Relaxed structures from a DFT study of Ta at the coincidence interface of Ru(0001) with two sheets of graphene

They can include metastable forms and reference structures, such as a clean host or a free molecule. Learned potentials proposed many of the starting structures, and made any amorphous part.

A slab (C64Ru91Ta), relaxed in r2SCAN+rVV10 with the first 45 atoms held:
156
Lattice="9.4387 2.3355 0 -6.7419 7.0064 0 0 0 32.23" pbc="T T F"
C 0.99 0.979 9.718
C 2.339 0.591 9.763
C 3.349 1.564 9.815
C 0.652 2.34 9.763
C 9.419 2.34 9.763
C -0.696 2.728 9.815
C 8.071 2.727 9.815
C 3.01 2.925 9.8
C 1.661 3.314 9.815
C 5.372 3.507 9.839
C 4.023 3.898 9.829
C 7.733 4.089 9.8
C 6.385 4.48 9.829
C 3.686 5.261 9.839
C 6.048 5.844 9.839
C -4.065 6.236 9.815
C 4.7 6.234 9.829
C 4.363 7.597 9.8
C 3.015 7.985 9.815
C 4.696 1.176 9.93
C 7.061 1.758 9.931
C 5.709 2.147 9.916
C -1.033 4.089 9.93
C -2.381 4.481 9.916
C 1.326 4.673 9.931
C 2.339 5.649 9.916
C -2.72 5.847 9.931
C 2.005 7.013 9.93
C -0.021 5.062 10.002
C -1.71 6.819 10.002
C 0.657 7.403 10.002
C -0.358 6.428 10.066
Ru -0.355 1.76 13.117
Ru 2.34 1.753 13.117
Ru 5.035 1.762 13.11
Ru -1.71 4.089 13.11
Ru 1.001 4.087 13.111
Ru 3.694 4.088 13.114
Ru 6.385 4.1 13.114
Ru -5.756 6.429 13.117
Ru -3.065 6.421 13.111
Ru -0.358 6.428 13.096
Ru 2.343 6.426 13.11
Ru 5.028 6.424 13.114
Ru 0.99 8.775 13.111
Ta -4.038 6.224 4.732
C 2.343 0.595 6.526
C 4.715 1.183 6.521
C -0.356 1.366 6.472
C 7.063 1.758 6.504
C 2.003 1.968 6.472
C 0.661 2.345 6.469
C 9.409 2.344 6.489
C 4.371 2.536 6.493
C 3.015 2.927 6.479
C -2.039 3.114 6.493
C 6.727 3.118 6.486
C 5.38 3.506 6.485
C 0.323 3.705 6.484
C -1.023 4.092 6.505
C 7.737 4.089 6.476
C 2.68 4.288 6.481
C 1.333 4.676 6.492
C 5.045 4.867 6.489
C 3.689 5.258 6.492
C -1.349 5.45 6.534
C 6.057 5.827 6.498
C 0.996 6.037 6.514
C -0.349 6.425 6.536
C 3.345 6.612 6.505
C 2.005 7.008 6.512
C -0.687 7.793 6.53
C 1.667 8.376 6.505
C -3.721 4.864 6.552
C -2.703 5.843 6.593
C -5.418 6.622 6.557
C -3.041 7.21 6.583
C 4.359 7.591 6.566
Ru -1.706 2.537 15.158
Ru 0.993 2.536 15.156
Ru 3.69 2.534 15.158
Ru 6.384 2.536 15.156
Ru 9.079 2.535 15.156
Ru -3.055 4.869 15.157
Ru -0.357 4.872 15.151
Ru 2.341 4.87 15.157
Ru 5.036 4.87 15.162
Ru -4.402 7.204 15.156
Ru -1.704 7.204 15.15
Ru 0.989 7.205 15.151
Ru 3.686 7.204 15.158
Ru -0.358 1.757 17.288
Ru 2.339 1.756 17.288
Ru 5.036 1.754 17.287
Ru -1.706 4.093 17.287
Ru 0.989 4.093 17.287
Ru 3.686 4.091 17.29
Ru 6.384 4.091 17.29
Ru -5.752 6.427 17.288
Ru -3.054 6.427 17.287
Ru -0.358 6.427 17.284
Ru 2.337 6.427 17.287
Ru 5.035 6.428 17.29
Ru 0.989 8.761 17.287
Ru -1.707 2.534 19.422
Ru 0.99 2.534 19.421
Ru 3.687 2.533 19.422
Ru 6.384 2.533 19.422
Ru 9.08 2.533 19.421
Ru -3.055 4.869 19.422
Ru -0.358 4.869 19.422
Ru 2.338 4.869 19.422
Ru 5.035 4.869 19.423
Ru -4.403 7.204 19.421
Ru -1.706 7.204 19.422
Ru 0.99 7.204 19.422
Ru 3.686 7.204 19.422
Ru -0.358 1.756 21.558
Ru 2.338 1.756 21.558
Ru 5.035 1.756 21.559
Ru -1.706 4.092 21.559
Ru 0.99 4.091 21.559
Ru 3.687 4.091 21.559
Ru 6.384 4.092 21.559
Ru -5.752 6.427 21.558
Ru -3.055 6.427 21.559
Ru -0.358 6.427 21.558
Ru 2.338 6.427 21.559
Ru 5.035 6.427 21.559
Ru 0.99 8.763 21.559
Ru -1.705 2.535 23.689
Ru 0.991 2.535 23.689
Ru 3.688 2.535 23.689
Ru 6.385 2.534 23.689
Ru 9.082 2.535 23.689
Ru -3.054 4.87 23.689
Ru -0.357 4.87 23.689
Ru 2.34 4.87 23.689
Ru 5.036 4.87 23.689
Ru -4.402 7.206 23.689
Ru -1.705 7.205 23.689
Ru 0.991 7.206 23.689
Ru 3.688 7.206 23.689
Ru -0.358 1.757 25.733
Ru 2.339 1.757 25.733
Ru 5.036 1.757 25.733
Ru -1.706 4.093 25.733
Ru 0.991 4.093 25.733
Ru 3.688 4.093 25.733
Ru 6.384 4.093 25.733
Ru -5.751 6.428 25.733
Ru -3.054 6.428 25.733
Ru -0.358 6.428 25.733
Ru 2.339 6.428 25.733
Ru 5.036 6.428 25.733
Ru 0.991 8.764 25.733

A slab (C64Ru91Ta, net moment 3.9 μB), relaxed in r2SCAN+rVV10 with the first 45 atoms held:
156
Lattice="9.4387 2.3355 0 -6.7419 7.0064 0 0 0 32.23" pbc="T T F"
C 0.99 0.979 9.718
C 2.339 0.591 9.763
C 3.349 1.564 9.815
C 0.652 2.34 9.763
C 9.419 2.34 9.763
C -0.696 2.728 9.815
C 8.071 2.727 9.815
C 3.01 2.925 9.8
C 1.661 3.314 9.815
C 5.372 3.507 9.839
C 4.023 3.898 9.829
C 7.733 4.089 9.8
C 6.385 4.48 9.829
C 3.686 5.261 9.839
C 6.048 5.844 9.839
C -4.065 6.236 9.815
C 4.7 6.234 9.829
C 4.363 7.597 9.8
C 3.015 7.985 9.815
C 4.696 1.176 9.93
C 7.061 1.758 9.931
C 5.709 2.147 9.916
C -1.033 4.089 9.93
C -2.381 4.481 9.916
C 1.326 4.673 9.931
C 2.339 5.649 9.916
C -2.72 5.847 9.931
C 2.005 7.013 9.93
C -0.021 5.062 10.002
C -1.71 6.819 10.002
C 0.657 7.403 10.002
C -0.358 6.428 10.066
Ru -0.355 1.76 13.117
Ru 2.34 1.753 13.117
Ru 5.035 1.762 13.11
Ru -1.71 4.089 13.11
Ru 1.001 4.087 13.111
Ru 3.694 4.088 13.114
Ru 6.385 4.1 13.114
Ru -5.756 6.429 13.117
Ru -3.065 6.421 13.111
Ru -0.358 6.428 13.096
Ru 2.343 6.426 13.11
Ru 5.028 6.424 13.114
Ru 0.99 8.775 13.111
Ta -4.06 6.302 4.623
C -0.051 0.09 6.491
C 2.321 0.681 6.523
C 4.694 1.265 6.524
C -0.377 1.449 6.484
C -1.722 1.836 6.491
C 7.043 1.838 6.511
C 1.983 2.047 6.491
C 0.637 2.425 6.487
C 4.348 2.618 6.505
C 2.997 3.009 6.496
C -2.058 3.196 6.508
C 6.706 3.2 6.499
C -3.403 3.573 6.516
C 5.359 3.588 6.501
C 0.302 3.784 6.505
C -1.044 4.172 6.521
C 2.659 4.368 6.502
C 1.312 4.756 6.514
C -3.742 4.94 6.546
C 5.021 4.948 6.504
C -5.101 5.333 6.535
C 3.669 5.338 6.508
C -1.369 5.53 6.542
C 0.975 6.118 6.527
C -0.37 6.508 6.541
C -5.441 6.706 6.521
C 3.324 6.692 6.513
C 1.984 7.09 6.517
C -3.062 7.295 6.546
C -0.708 7.873 6.531
C 1.646 8.455 6.506
C -2.722 5.921 6.559
Ru -1.706 2.537 15.158
Ru 0.993 2.536 15.156
Ru 3.69 2.534 15.158
Ru 6.384 2.536 15.157
Ru 9.079 2.535 15.156
Ru -3.055 4.869 15.157
Ru -0.357 4.872 15.151
Ru 2.341 4.87 15.157
Ru 5.036 4.87 15.163
Ru -4.402 7.204 15.156
Ru -1.704 7.204 15.151
Ru 0.989 7.205 15.151
Ru 3.686 7.204 15.159
Ru -0.358 1.757 17.289
Ru 2.339 1.756 17.288
Ru 5.036 1.754 17.287
Ru -1.706 4.093 17.287
Ru 0.989 4.093 17.287
Ru 3.686 4.091 17.29
Ru 6.384 4.091 17.29
Ru -5.752 6.427 17.289
Ru -3.054 6.427 17.287
Ru -0.358 6.427 17.284
Ru 2.337 6.427 17.287
Ru 5.035 6.428 17.29
Ru 0.989 8.761 17.287
Ru -1.707 2.534 19.422
Ru 0.99 2.534 19.421
Ru 3.687 2.533 19.422
Ru 6.384 2.533 19.422
Ru 9.08 2.533 19.421
Ru -3.055 4.869 19.422
Ru -0.358 4.869 19.422
Ru 2.338 4.869 19.422
Ru 5.035 4.869 19.423
Ru -4.403 7.204 19.421
Ru -1.706 7.204 19.422
Ru 0.99 7.204 19.422
Ru 3.686 7.204 19.422
Ru -0.358 1.756 21.559
Ru 2.338 1.756 21.559
Ru 5.035 1.756 21.559
Ru -1.706 4.092 21.559
Ru 0.99 4.091 21.559
Ru 3.687 4.091 21.559
Ru 6.384 4.092 21.559
Ru -5.752 6.427 21.559
Ru -3.055 6.427 21.559
Ru -0.358 6.427 21.559
Ru 2.338 6.427 21.559
Ru 5.035 6.427 21.559
Ru 0.99 8.763 21.559
Ru -1.705 2.535 23.689
Ru 0.991 2.535 23.689
Ru 3.688 2.535 23.689
Ru 6.385 2.534 23.689
Ru 9.082 2.535 23.689
Ru -3.054 4.87 23.689
Ru -0.357 4.87 23.689
Ru 2.34 4.87 23.689
Ru 5.036 4.87 23.689
Ru -4.402 7.205 23.689
Ru -1.705 7.205 23.689
Ru 0.991 7.206 23.689
Ru 3.688 7.206 23.689
Ru -0.358 1.757 25.734
Ru 2.339 1.757 25.734
Ru 5.036 1.757 25.734
Ru -1.706 4.093 25.734
Ru 0.991 4.093 25.734
Ru 3.688 4.093 25.733
Ru 6.384 4.093 25.733
Ru -5.751 6.428 25.734
Ru -3.054 6.428 25.734
Ru -0.358 6.428 25.734
Ru 2.339 6.428 25.734
Ru 5.036 6.428 25.733
Ru 0.991 8.764 25.734
